Computed values

compound	symmetry	theory	result
LiTi2O4	C2/m	r2SCAN+U	magnetic moment per atom 0.00 μ_B/atom
CoTcCl6	R-3	r2SCAN+U	cell volume per atom 21.6 Å³ per atom
LuYCu2Te4	P2/m	r2SCAN+rVV10	cell volume per atom 26.9 Å³ per atom
BaCu6P2	P4/mmm	r2SCAN+rVV10	magnetic moment per atom 0.00 μ_B/atom